Calculated properties

Calculations on CoTiSi (space group No. 129) with LDA yield a stiffness matrix element C33 of 379.1 GPa, a stiffness matrix element C44 of 83.87 GPa, a ν (Hill average) of 0.281, a v_L (polycrystal) of 7.454 km s⁻¹, an isotropic aggregate V_S of 4.117 km s⁻¹ and a Debye characteristic temperature from elastic data of 586.5 K.
With GGA-PBEsol, we obtain for MgYIr2In2 (space group P-3m1) a stiffness matrix element C33 of 105.9 GPa, a stiffness matrix element C44 of 33.80 GPa, a ν (Hill average) of 0.377, a v_L (polycrystal) of 3.772 km s⁻¹, an isotropic aggregate V_S of 1.679 km s⁻¹ and a Debye characteristic temperature from elastic data of 210.3 K.
Calculations on ZnLa2 (space group P4/mmm) with GGA-PBEsol yield a stiffness matrix element C33 of 48.50 GPa, a stiffness matrix element C44 of 34.65 GPa, a polarization-averaged intraband plasma energy of 3.784 eV, an intraband plasma energy for polarisation parallel to the basal plane of 4.035 eV, a c-axis Drude plasma frequency of 3.225 eV and an orientationally averaged ρλ figure of merit of 13.70 10⁻¹⁶ Ω m².
With rVV10, we obtain for SnTi2S6 (space group No. 164) a stiffness matrix element C33 of 41.37 GPa, a stiffness matrix element C44 of 9.90 GPa and a ν (Hill average) of 0.252.
Calculations on MoTiNb4 (space group No. 164) with HSE yield a stiffness matrix element C33 of 237.4 GPa, a stiffness matrix element C44 of 38.08 GPa, a ν (Hill average) of 0.419, a v_L (polycrystal) of 5.211 km s⁻¹, an isotropic aggregate V_S of 1.945 km s⁻¹ and a Debye characteristic temperature from elastic data of 254.8 K.
With HSE, we obtain for Al3ZnY2 (space group No. 194) a stiffness matrix element C33 of 124.2 GPa, a stiffness matrix element C44 of 53.29 GPa, a ν (Hill average) of 0.217, a v_L (polycrystal) of 5.769 km s⁻¹, an isotropic aggregate V_S of 3.470 km s⁻¹ and a Debye characteristic temperature from elastic data of 420.2 K.
With HISS, we obtain for RuNb2Ti2 (space group No. 166) a stiffness matrix element C33 of 259.6 GPa, a stiffness matrix element C44 of 60.45 GPa, a highest zone-center phonon frequency of the computed cell of 277.9 cm^-1, a ν (Hill average) of 0.374, a v_L (polycrystal) of 5.554 km s⁻¹ and an isotropic aggregate V_S of 2.495 km s⁻¹.
With GGA-PBEsol, we obtain for SnInZn3Se2 (space group No. 166) a stiffness matrix element C33 of 164.5 GPa, a stiffness matrix element C44 of 18.53 GPa, a ν (Hill average) of 0.318, a v_L (polycrystal) of 3.665 km s⁻¹, an isotropic aggregate V_S of 1.892 km s⁻¹ and a Debye characteristic temperature from elastic data of 232.8 K.
Calculations on Al3Ga2P2N3 (space group No. 160) with GGA-PBEsol yield a stiffness matrix element C33 of 285.1 GPa, a stiffness matrix element C44 of 55.54 GPa, a ν (Hill average) of 0.290, a Vickers hardness (empirical model) of 9.064 GPa, a v_L (polycrystal) of 7.336 km s⁻¹ and an isotropic aggregate V_S of 3.988 km s⁻¹.
Calculations on ScGaN2 (space group P-3m1) with GGA-PBEsol yield a stiffness matrix element C33 of 458.8 GPa, a stiffness matrix element C44 of 114.2 GPa, a ν (Hill average) of 0.245, a v_L (polycrystal) of 8.294 km s⁻¹, an isotropic aggregate V_S of 4.817 km s⁻¹ and a Debye characteristic temperature from elastic data of 730.9 K.
With GGA-PBEsol, we obtain for Pt4Ru (space group No. 166) a stiffness matrix element C33 of 459.8 GPa, a stiffness matrix element C44 of 79.78 GPa, a ν (Hill average) of 0.352, a v_L (polycrystal) of 4.639 km s⁻¹, an isotropic aggregate V_S of 2.218 km s⁻¹ and a Debye characteristic temperature from elastic data of 303.3 K.
Calculations on InYOSe2 (space group No. 129) with r²SCAN yield a stiffness matrix element C33 of 122.4 GPa, a stiffness matrix element C44 of 23.09 GPa, a ν (Hill average) of 0.303, a v_L (polycrystal) of 4.584 km s⁻¹, an isotropic aggregate V_S of 2.438 km s⁻¹ and a Debye characteristic temperature from elastic data of 292.9 K.
Calculations on Al5NiLa3 (space group No. 189) with GGA-PBEsol yield a stiffness matrix element C33 of 104.2 GPa, a stiffness matrix element C44 of 63.92 GPa, a ν (Hill average) of 0.267, a v_L (polycrystal) of 4.757 km s⁻¹, an isotropic aggregate V_S of 2.681 km s⁻¹ and a Debye characteristic temperature from elastic data of 316.8 K.
Calculations on Pt4Nb (space group No. 87) with HSE yield a stiffness matrix element C33 of 375.6 GPa, a stiffness matrix element C44 of 122.6 GPa, a ν (Hill average) of 0.345, a v_L (polycrystal) of 4.605 km s⁻¹, an isotropic aggregate V_S of 2.241 km s⁻¹ and a Debye characteristic temperature from elastic data of 300.9 K.
With GGA-PBEsol, we obtain for SnAlSe2 (space group No. 140) a stiffness matrix element C33 of 99.33 GPa, a stiffness matrix element C44 of 12.99 GPa, a highest zone-center phonon frequency of the computed cell of 402.3 cm^-1, a ν (Hill average) of 0.336, a v_L (polycrystal) of 3.418 km s⁻¹ and an isotropic aggregate V_S of 1.697 km s⁻¹.
Calculations on NbHfSe2Te2 (space group No. 164) with rVV10 yield a stiffness matrix element C33 of 46.18 GPa, a stiffness matrix element C44 of 13.68 GPa and a ν (Hill average) of 0.232.
With HSE, we obtain for NiPtY2 (space group No. 123) a stiffness matrix element C33 of 163.5 GPa, a stiffness matrix element C44 of 32.68 GPa, a ν (Hill average) of 0.323, a v_L (polycrystal) of 4.133 km s⁻¹, an isotropic aggregate V_S of 2.112 km s⁻¹ and a Debye characteristic temperature from elastic data of 258.3 K.
With HSE, we obtain for Ti4S7Te (space group No. 160) a stiffness matrix element C33 of 104.9 GPa, a stiffness matrix element C44 of 32.07 GPa, a ν (Hill average) of 0.240, a v_L (polycrystal) of 4.937 km s⁻¹, an isotropic aggregate V_S of 2.888 km s⁻¹ and a Debye characteristic temperature from elastic data of 347.6 K.
Calculations on Y2La4Pd3Pt3 (space group I4/mmm) with GGA-PBEsol yield a stiffness matrix element C33 of 130.6 GPa, a stiffness matrix element C44 of 17.94 GPa, a ν (Hill average) of 0.397, a v_L (polycrystal) of 3.465 km s⁻¹, an isotropic aggregate V_S of 1.430 km s⁻¹ and a Debye characteristic temperature from elastic data of 170.7 K.
With GGA-PBEsol, we obtain for In4NP2Sb (space group No. 156) a stiffness matrix element C33 of 123.8 GPa, a stiffness matrix element C44 of 20.95 GPa, a ν (Hill average) of 0.336, a Vickers hardness (empirical model) of 3.542 GPa, a v_L (polycrystal) of 4.149 km s⁻¹ and an isotropic aggregate V_S of 2.062 km s⁻¹.
Calculations on Bi2Mn2Eu (space group No. 164) with HSE12s (remark: not the ground state) yield a stiffness matrix element C33 of 62.99 GPa, a stiffness matrix element C44 of 24.47 GPa, a largest atomic spin magnetic moment of 7.070 μ_B, a ν (Hill average) of 0.245, a v_L (polycrystal) of 3.119 km s⁻¹ and an isotropic aggregate V_S of 1.811 km s⁻¹.
With GGA-PBEsol, we obtain for GaPt2Sc (space group No. 194) a stiffness matrix element C33 of 247.9 GPa, a stiffness matrix element C44 of 48.82 GPa, a ν (Hill average) of 0.364, a v_L (polycrystal) of 4.325 km s⁻¹, an isotropic aggregate V_S of 1.999 km s⁻¹ and a Debye characteristic temperature from elastic data of 261.9 K.
Calculations on SnAlZr4 (space group No. 97) with GGA-PBEsol yield a stiffness matrix element C33 of 212.2 GPa, a stiffness matrix element C44 of 87.83 GPa, a polarization-averaged intraband plasma energy of 3.250 eV, an intraband plasma energy for polarisation parallel to the basal plane of 3.229 eV, a c-axis Drude plasma frequency of 3.290 eV and an orientationally averaged ρλ figure of merit of 15.65 10⁻¹⁶ Ω m².
Calculations on VTaN (space group No. 157) with GGA-PBEsol yield a stiffness matrix element C33 of 479.2 GPa, a stiffness matrix element C44 of 168.2 GPa, a ν (Hill average) of 0.272, a v_L (polycrystal) of 6.554 km s⁻¹, an isotropic aggregate V_S of 3.669 km s⁻¹ and a Debye characteristic temperature from elastic data of 535.9 K.
With GGA-PBEsol, we obtain for PbZnLa (space group No. 186) a stiffness matrix element C33 of 52.79 GPa, a stiffness matrix element C44 of 48.46 GPa, a ν (Hill average) of 0.297, a v_L (polycrystal) of 3.228 km s⁻¹, an isotropic aggregate V_S of 1.736 km s⁻¹ and a Debye characteristic temperature from elastic data of 195.6 K.
Calculations on GaPtHf (space group No. 187) with GGA-PBEsol yield a stiffness matrix element C33 of 185.1 GPa, a stiffness matrix element C44 of 70.37 GPa, a highest zone-center phonon frequency of the computed cell of 231.2 cm^-1, a ν (Hill average) of 0.308, a v_L (polycrystal) of 4.258 km s⁻¹ and an isotropic aggregate V_S of 2.241 km s⁻¹.
Calculations on Li2Rb2SeTe (space group No. 99) with GGA-PBEsol yield a stiffness matrix element C33 of 32.74 GPa, a stiffness matrix element C44 of 10.05 GPa, a ν (Hill average) of 0.252, a v_L (polycrystal) of 3.177 km s⁻¹, an isotropic aggregate V_S of 1.831 km s⁻¹ and a Debye characteristic temperature from elastic data of 198.1 K.
Calculations on WTaAl10 (space group P312) with GGA-PBEsol yield a stiffness matrix element C33 of 267.4 GPa, a stiffness matrix element C44 of 99.78 GPa, a ν (Hill average) of 0.200, a v_L (polycrystal) of 6.648 km s⁻¹, an isotropic aggregate V_S of 4.072 km s⁻¹ and a Debye characteristic temperature from elastic data of 536.4 K.
With GGA-PBEsol, we obtain for La3As2S (space group No. 164) a stiffness matrix element C33 of 110.1 GPa, a stiffness matrix element C44 of 62.86 GPa, a polarization-averaged intraband plasma energy of 3.565 eV, an intraband plasma energy for polarisation parallel to the basal plane of 3.645 eV, a c-axis Drude plasma frequency of 3.398 eV and an orientationally averaged ρλ figure of merit of 24.99 10⁻¹⁶ Ω m².
Calculations on TaAlBa2O6 (space group No. 123) with r²SCAN yield a stiffness matrix element C33 of 241.6 GPa, a stiffness matrix element C44 of 133.1 GPa, a ν (Hill average) of 0.225, a v_L (polycrystal) of 6.661 km s⁻¹, an isotropic aggregate V_S of 3.968 km s⁻¹ and a Debye characteristic temperature from elastic data of 558.1 K.
Calculations on ZrHfN2O (space group No. 107) with BEEF-vdW yield a stiffness matrix element C33 of 259.6 GPa, a stiffness matrix element C44 of 19.13 GPa, a ν (Hill average) of 0.379, a v_L (polycrystal) of 5.911 km s⁻¹, an isotropic aggregate V_S of 2.608 km s⁻¹ and a Debye characteristic temperature from elastic data of 335.8 K.
Calculations on InNi6W (space group No. 123) with GGA-PBEsol yield a stiffness matrix element C33 of 289.9 GPa, a stiffness matrix element C44 of 107.5 GPa, a ν (Hill average) of 0.313, a v_L (polycrystal) of 5.460 km s⁻¹, an isotropic aggregate V_S of 2.849 km s⁻¹ and a Debye characteristic temperature from elastic data of 414.6 K.